First-principles data

Pb<sub>3</sub>CdTe<sub>4</sub> (C2/m), (100) surface plane, 21.9 Å slab
functional: r2SCAN
E<sub>vac</sub> − E<sub>CBM</sub>: 3.45 eV

Sc3Ga2N5 (C2/m), (100) surface, 13.9 Å film
functional: LDA
E<sub>vac</sub> − E<sub>CBM</sub>: 4.08 eV